Calculated properties

DFT (PBEsol) predicts that a thin film exposing the (010) face of Ag5Cu (about 8 Å thick ({11-20} on the underlying hexagonal axes), with Zn for the outermost Ag) has a work function of 4.25 eV.

r²SCAN+SOC gives a Fr4RbBr5(010) slab (space group Immm, No. 71) (3.6 Å film) (remark: doubtful: it includes the strain energy of another functional's geometry) a surface energy of 0.11 J/m2.

DFT (r2SCAN) predicts that neutral antisite Cr on the Ir sublattice in CrIrAl2 (space group Fm-3m, No. 225) (32-atom cell, from the pure elements) has a formation energy of 2.24 eV.

MS-B86bl gives a thin film exposing the (110) face of Au3Sn2Sb (about 13 Å thick (on the ordered crystal's own axes), with Si for the outermost Sn) a work function of 4.82 eV.

SCAN+rVV10 gives Ir substituting for Co in CrCoPt2 (space group P4/mmm) (1 in 8) a density of states within about 0.4 eV of the Fermi level of 0.870 states/eV per atom, a spin polarisation near the Fermi level of 10.11 %, a net spin moment of the cell of 38.24 μB and a largest spin moment on one atom of 3.006 μB.

hybrid DFT (HSE06) gives a NbWSi2C4(11-20) slab (space group P3m1, No. 156) (7.8 Å film) a calculated band gap of 0.00 eV.

DFT (r2SCAN) predicts that Pb substituting for Ge in FeAl6Ge2 (space group P31m) (1 in 12) has a lattice constant a of 6.769 Å, a lattice constant c of 3.637 Å and a change in volume per atom of 1.697 %.

r²SCAN+D4 gives Bi on the Se site in AlSeI (space group C2/m, No. 12) (1 in 12) a net spin moment of the cell of 1 μB and a largest spin moment on one atom of 0.291 μB.

DFT (r2SCAN) gives As on the Se site (site 5 of 5) in Mg2Cd4Se5Te (space group P1, No. 1) (1 in 20) a lattice constant a of 4.354 Å, a lattice constant b of 7.568 Å, a lattice constant c of 11.50 Å, a mean distance from the doped site to its 4 nearest neighbours of 2.600 Å and a change in volume per atom of 0.007 %.

hybrid DFT (HSE06) gives a neutral Al vacancy defect (site 1 of 2) in HgAl2SeTe3 (space group P1, No. 1) (35-atom cell) a net spin moment of the cell of 1 μB and a largest spin moment on one atom of 0.333 μB.

DFT (PBEsol) gives neutral antisite Ni on the Ge sublattice (site 2 of 3) in SrNiGe2 (space group P2/m, No. 10) (32-atom cell) a density of states within about 0.4 eV of the Fermi level of 0.521 states/eV per atom.

PET-OMat-S (machine-learned potential) gives Sc3In2Te6 (space group C2/m, No. 12) a formation energy of -0.92 eV/atom.

MACE-MPA-0 (machine-learned potential) predicts that Ta on the Ti site (next to 8 Fe) in Ti4Fe3Ni (space group Pmmm, No. 47) (1 in 16) has a substitution energy of 0.45 eV.

rev-vdW-DF2 gives Hf2Te3SCl4 (space group Cm, No. 8) a hole mass (harmonic mean over directions) of 0.681 m_e, a median energy of the optical transitions of 2.897 eV and an energy of mixing from HfS2Cl2 and HfTe2Cl2 in the C2/m structure of -10.33 meV/atom.

DFT (r2SCAN) predicts that a Sr2Ir2CuSi3(010) slab (space group Amm2, No. 38) (4.2 Å film) has a mean distance to the nearest neighbour of 2.521 Å, a distance between the film's outermost nuclei of 3.630 Å and a shortest distance between two atoms of 2.334 Å.

r²SCAN+rVV10 gives a PtNi5(110) slab (space group P4/mmm, No. 123) (7.3 Å film) a work function of 5.09 eV.

optB88-vdW predicts that Li on the Ga site in BaZnGa (space group P-6m2, No. 187) (1 in 8) has a density of states within about 0.4 eV of the Fermi level of 0.839 states/eV per atom.

HISS predicts that a thin film exposing the (11-20) face of BaPdP (about 8 Å thick (on the ordered crystal's own axes), with Ca for the outermost Ba) has an electron affinity of 3.79 eV.

DFT (PBEsol) gives Nb5Mo4Al (space group P4/mmm, No. 123) a volume of 16.4 Å³/atom.

DFT (r2SCAN) predicts that a neutral Ag vacancy defect in La2NiAg (space group P21/m, No. 11) (32-atom cell) has a mean outward shift of the defect site's first shell of neighbours of -0.023 Å and a largest shift of a host atom of 0.053 Å.

SOGGA11 gives CoNi5PdSb (space group I212121, No. 24) a calculated band gap of 0.00 eV.

PET-MAD-S 1.6 (machine-learned potential) predicts that a LaCN2F(100) slab (space group Cmcm, No. 63) (3.8 Å film) has a surface energy of 0.42 J/m2.

vdW-DF2 gives a sheet of MnS2 (space group R-3m) (2 layers) a work function of 6.18 eV.

rev-vdW-DF2 predicts that ZrSe5 (space group Cmcm, No. 63) has a formation energy of -0.71 eV/atom.

DFT (r2SCAN) predicts that the (10-10) surface of MgLaPd2Ge2 (space group P-3m1) (11.2 Å film) has a surface energy of 1.44 J/m2.

r²SCAN0 gives vanadium on the W site (next to 6 Se) in W3MoSe3Te5 (space group P3m1, No. 156) (1 in 9) a calculated gap between filled and empty levels of 0.000 eV.

Experiment gives Cd0.8Zn0.2Te (alloy, F-43m) an optical gap of 1.57 eV (300 K, transmission cut-on energy, optical transmission). hybrid DFT (HSE06) predicts that S on the Te site (site 3 of 5) in Cd4ZnTe5 (space group Cm, No. 8) (1 in 15) has a calculated widest gap near the Fermi level of 1.585 eV and a calculated gap between filled and empty levels of 1.585 eV.

r²SCAN-L predicts that TiMo2W3PtAl (space group P1, No. 1) has a volume of 15.7 Å³/atom.

MS2 gives SrCaAg4Ge2S8 (space group P222, No. 16) (remark: doubtful: it includes the strain energy of another functional's geometry) a formation energy of -0.75 eV/atom.

r²SCAN+rVV10 predicts that Nb on the W site (next to 6 Te) in W2Mo2STe7 (space group P3m1, No. 156) (1 in 6) has a substitution energy of -1.16 eV.

r²SCAN+rVV10 predicts that a neutral Br vacancy in TlBr (space group Cmcm) (24-atom cell) has a net spin moment of the cell of 0.996 μB and a largest spin moment on one atom of 0.090 μB.

DFT (r2SCAN) gives a neutral Ni vacancy defect in YNi6Ge6 (space group P-31m, No. 162) (39-atom cell) a density of states within about 0.4 eV of the Fermi level of 0.505 states/eV per atom.